| Formula | Symmetry | Case | Functional | Remark | Result |
|---|---|---|---|---|---|
| a-In₂O₃ | - | In atom (bonded to 5 O; 3.48 Å from the defect) at an O vacancy with one H 2.8 Å away (charge -1; as H on metal; the missing O was bonded to 4 In; the metals nearest to the vacant site are In at 1.8 Å, In at 2.1 Å, In at 2.1 Å, In at 2.6 Å and In at 3.7 Å) | LAK on r²SCAN geometries | such values missed their lab check, which had only other elements; a learned potential made the glass; it may ionize in a larger cell; metals trap two of the electrons, and in HSE06 such forms are almost never as stable as charge +1 | quadrupole coupling C_Q of ¹¹⁵In -223 MHz |
| amorphous GaZnO_x (Ga/Zn = 2/1) | - | Ga atom (neighbours O at 1.83, 1.86, 1.87 and 1.87 Å; nearest metal Ga at 2.91 Å), no defects, quench #3 | LAK ΔSCF on r²SCAN geometries | not checked against measurements; a learned potential made the glass | core-level Ga 2p binding-energy shift (relative to its element's mean in the defect-free film) 0.14 eV |
| diamond-cubic Ge | - | monovacancy adjacent to F in an interstitial position, at the measured lattice, charge 0, spin 1/2, about Cs symmetry, nucleus: Ge with 4 Ge at 2.45 Å, 4.0 Å from the atom with the most spin | r²SCAN on HSE06 geometries | sensitive to the k-mesh; rough, as it's sensitive to the k-mesh; the isotropic part lacks core polarization | isotropic ⁷³Ge hyperfine coupling a -19.8 MHz; axial ⁷³Ge hyperfine coupling b (A∥ = a + 2b) -2.41 MHz |
| amorphous Ga-Zn oxide (Ga:Zn = 5:1) | - | O atom (neighbours Ga at 1.86 Å (which has 4 O), Ga at 1.86 Å (4 O), Ga at 1.97 Å (4 O); 2.4 Å from the defect) at an O vacancy (charge 0; the missing O was bonded to 3 Ga; nearest metals Ga at 1.4 Å, Ga at 1.6 Å, Ga at 2.0 Å, Ga at 2.8 Å and Zn at 3.1 Å) | LAK on r²SCAN geometries | such values missed their lab check; a learned potential made the glass | quadrupole coupling C_Q of ¹⁷O 5.44 MHz; field-gradient asymmetry η 0.87 |
| zincblende Si₀.₅Ge₀.₅ | F4̄3m, #216 | substitutional Ga on the Si site adjacent to H in an interstitial position, ordered-alloy cell, spin magnetization 1 μB with defect charge -1 and 0 μB with defect charge -2, defect charge -1 taken in a metastable atomic arrangement | r2SCAN meta-GGA | one charge is never the lowest (negative U); the pair isn't bound at some charges; depends on the cell's size; such energies were too low in their lab check | vertical emission energy if radiative (electron capture at charge -1) 0.39 eV; vertical photoionization energy (electron release from charge -2) 0.52 eV; vertical emission energy if radiative (hole capture at charge -2) 0.25 eV; vertical photoionization energy (hole release from charge -1) 0.38 eV |
| wurtzite AlN | P63mc | Mg on Al's site next to Mg on Al's site, charge +1, spin 3/2, about C1 symmetry, nucleus: N with 3 Al at 1.86 to 1.89 Å and 1 Mg at 2.01 Å, 3.18 Å from the atom with the most spin | PBEsol on HSE06 geometries | not a gapped ground state in this method | isotropic ¹⁴N hyperfine coupling a 1.29 MHz; axial ¹⁴N hyperfine coupling b (A∥ = a + 2b) 2.78 MHz; quadrupole coupling eQVzz/h of ¹⁴N 0.94 MHz; net spin on the atom (in its Voronoi cell) 0.196 electrons |
| monoclinic Ga₂O₃ | - | substitutional Li on the Ga site adjacent to an O vacancy defect, 6 O around the Ga site (mean 2.00 Å) and 3 Ga around the O site (mean 1.87 Å), M = 1 μ_B for charge -1, 0 μ_B for charge -2, charge -1 in its metastable form | HISS | one charge is never the lowest (negative U); the host also self-traps holes; such values missed their lab check | vertical emission energy if radiative (hole capture at charge -2) 1.81 eV; vertical photoionization energy (hole release from charge -1) 4.88 eV |
| NaTaO₃ (perovskite) | - | epitaxial (110) film, 0% in-plane biaxial strain, P1̄ symmetry, axes apc ≤ bpc | GGA-PBEsol | the same calculation in PBEsol on the r2SCAN+rVV10 structure missed its lab check | optical permittivity along a 5.26; optical permittivity along b 5.27; optical permittivity along c 5.26 |
| NH₂/NH-terminated β-Si₃N₄(0001) (6.0 and 6.0 nm⁻², respectively) | - | etch step (*N)2(*NH)SiF + HF(g) + NH3(g) → (*N)2SiF2···*NH2 + NH3(g) (HF adding across the Si-N back bond (to *NH), with NH3 as the proton's relay), A = 1.50 nm² per surface cell | rev-vdW-DF2//r²SCAN+rVV10 | r2SCAN+rVV10 missed its lab check on barriers | activation barrier (from the adsorbed state) 1.54 eV; transition-state energy (relative to the separated reactants) 0.36 eV; reverse barrier (from an intermediate) 0.86 eV; overall barrier (largest rise from any state to a later one, desorption included) 1.54 eV |
| HfSiO4 on Si(001) | - | O atom (bonded to 2 Si at 1.65 Å with an angle of 143°; 1.7 Å from the defect's centre; at the interface) at a Si dangling bond (backed by two Si and one O) (charge 0; spin moment 1 μB; 0.6 Å into the Si from the interface) in a stack | HSE06 hybrid DFT | one small model of the interface | intrinsic-atomic-orbital (IAO) charge of O (ground state) -0.89 e |
| OH-terminated α-cristobalite SiO₂(101) bearing 4.9 single Si–OH groups per square nanometer | - | Br atom (in BrHOSb; bonded to Sb) of the adsorbed product of the step O-SbBr2* + H2O → O-SbBr(OH)* + HBr (earlier: SbBr3 binds at O-H and loses Br as HBr), adsorption density 0.61 nm⁻² | PBEsol ΔSCF on r²SCAN+rVV10 geometries | its lab check passed, but had no case like this; the product may have lower forms; less sure, as electrons probably drifted into a level that the hole pulls down | core-level Br 3d5/2 binding energy (from the vacuum level of the adsorbate-free surface, calibrated to one measured line) 75.73 eV |
| clean (110) surface of tungsten | - | gain peak (mostly the antisymmetric deformation of CH3 bonded to N) in the infrared difference spectrum (after less before, reacting groups only, field normal to the surface, 20 cm-1 line width) of the step SiMe3(NMe2) → SiMe3* + NMe2*, A_cell = 1.1 nm² | r²SCAN+rVV10 | such values missed their lab check in r2SCAN+rVV10; the product may have lower forms | harmonic wavenumber 1475 cm-1 |
| a shorted capacitor of polar (Pca21) Hf0.5Zr0.5O2 (111) between Ru(0001) electrodes | - | 6 cation planes thick, ordered alloy, hcp Ru strained to fit the film, abrupt single-domain model, polarization counted from cubic fluorite, with Ta in place of the metal of the electrode's first plane at its top interface, polarized away from the top interface | r²SCAN+rVV10 | not checked against measurements; an electrode reconstructed | out-of-plane electric field in the film (negative if it opposes the polarization) 5.2 MV/cm |
| Co(CO)₃(NO) on Si-terminated CoSi₂(111) with 3.6 preadsorbed CO per nm² | - | lateral cell area: 1.12 nm² | optB88-vdW//rev-vdW-DF2 | the same calculation in rev-vdW-DF2 missed its lab check on clean surfaces; it binds differently on the clean surface | change in adsorption energy from the clean surface (positive if weaker) -0.17 eV |
| isolated W adatom on Ta(110) whose top layer contains Ir at a fraction of 1/4 | - | - | transition-state theory on PBEsol with r²SCAN+rVV10's prefactor | not checked against measurements; the added element's arrangement is assumed | rate per path of hopping in the easiest direction (25 °C) 6e-20 s⁻¹; rate per path of hopping in the easiest direction (100 °C) 1.5e-13 s⁻¹; rate per path of hopping in the easiest direction (250 °C) 3e-06 s⁻¹; rate per path of hopping in the easiest direction (400 °C) 0.033 s⁻¹ |
| WS₂ | - | sulfur recoil atom, 2H, struck atom bonded to 3 W, 168-atom supercell, T = 0 K, r2SCAN+rVV10 lattice, kick direction near 3° off [112̄0], 47° from pointing at a bonded neighbour, straight-line path 0.2 Å from the S atom 3.2 Å in front, one run after a 24.8 eV kick | r²SCAN molecular dynamics | - | distance of the struck atom from its site (at 39.26 fs) 2.70 Å; distance of the struck atom from its site (at 58.48 fs) 3.29 Å; distance of the struck atom from its site (at 89.48 fs) 3.46 Å; distance of the struck atom from its site (at 131.27 fs) 3.17 Å; distance of the struck atom from its site (at 198.7 fs) 3.50 Å; distance of the struck atom from its site (at 294.83 fs) 2.66 Å |
| monoclinic (P21/c) Hf0.5Zr0.5O2 with Ge on 3.12% of the cation sites and Ce on 3.12% of the cation sites | - | stress-free, one quasi-random Hf15Zr15GeCeO64 cell | r2SCAN meta-GGA | - | mean static permittivity (at fixed strain) 19.5; lowest principal static permittivity (at fixed strain) 16.4; middle principal static permittivity (at fixed strain) 19.9; highest principal static permittivity (at fixed strain) 22.1 |
| wurtzite-structure GaN containing 8.33 at.% beryllium and 8.33 at.% tin relative to total cations | - | zero external stress, single Ga₄₀Be₄Sn₄N₄₈ SQS cell, lowest-lying free (unconstrained) switching path found, 48-f.u. cell | GGA-PBEsol | not checked against measurements | switching barrier 106.2 meV per formula unit |
| S substituting for Cu at the metastable form of the coincidence interface of Al-terminated θ-CuAl2(001) with Ta-terminated WC-type TaN(0001) | - | one solute atom per 1.08 nm², matched at 3:15 surface cells, rotated by 15°, TaN strained by 0.1% and -3.7% | r2SCAN meta-GGA | not checked against measurements; an idealized interface, with no sites tried inside the TaN; the clean interface may be only metastable; a lower, rearranged form isn't counted; the host has moments that may be an artifact; the conductor would break within itself first; the fracture surfaces are metastable | free-surface segregation energy from its most stable form, off the lattice sites beside an empty Cu site, in bulk CuAl2 (negative if bound) (solute on the CuAl2 fracture surface) -2.58 eV |
| wurtzite AlN with Mg on 25% of the cation sites and Zr on 25% of the cation sites, with the dopants confined to every second basal plane | - | stress-free, Al24Mg12Zr12N48 cell, uniform polarization reversal through the layered hexagonal structure | r2SCAN meta-GGA | not checked against measurements | switching barrier 77.6 meV per formula unit; energy of the reversed state relative to the start, with the dopants left in place 0.0 meV per formula unit; spontaneous polarization (half the charge switched along c) 111.6 μC/cm² |
| baddeleyite (ZrO₂) | - | substitutional Au on the Zr site, charge +2, spin 1/2, about C1 symmetry, nucleus: O with 3 Zr at 2.17 to 2.24 Å, with the most spin | HSE06 hybrid DFT | - | isotropic ¹⁷O hyperfine coupling a -48.6 MHz; axial ¹⁷O hyperfine coupling b (A∥ = a + 2b) -122 MHz; quadrupole coupling eQVzz/h of ¹⁷O -13.4 MHz; field-gradient asymmetry η 0.05; net spin on the atom (in its Voronoi cell) 0.805 electrons; net s spin on the atom (in its PAW sphere) 0.012 electrons |
| the reaction MoCp(CO)2(NO)* → MoCp(CO)(NO)* + CO* on Mo(321) precovered with 6.6 CO per nm² | - | 1.67 nm² cell | harmonic transition-state theory on optB88-vdW//rev-vdW-DF2 | the same calculation in rev-vdW-DF2 missed its lab check on clean surfaces' barriers; the saddle has no imaginary mode on a rigid slab; may be too fast, as any rise to the separated fragments isn't counted | log10 of the forward rate constant in s⁻¹ (200 °C) 9.3; log10 of the forward rate constant in s⁻¹ (300 °C) 10.0; log10 of the forward rate constant in s⁻¹ (400 °C) 10.5; log10 of the reaction probability per collision from the gas (300 °C, if the layer doesn't block it) 0.0 |
| Pd at an Mo site in a-MoN | - | mean of the per-site values | PBEsol on r²SCAN geometries | not checked against measurements; a learned potential made the glass; only 1 site gave a value; sites were chosen for an easy hop of the host's atom | binding energy to a neighbouring Mo vacancy (positive if they attract) 0.33 eV; activation energy of the vacancy hop relative to Mo's own (barrier difference less binding) -1.19 eV |
| clean (111) surface of iridium | - | band of the skeletal bend at CH bonded to two C and Ir (mixed with the Ir-C stretch of CH bonded to two C and Ir; the 2nd highest in wavenumber of 4 such; one mode per cell) at the reacting site after the step RuCp2 → Ru(C5H5)* + C5H5*, A_cell = 1.0 nm² | r²SCAN+rVV10 | not checked against measurements; the product may have lower forms | infrared intensity (per cell, field normal to the surface) 0.0 km/mol |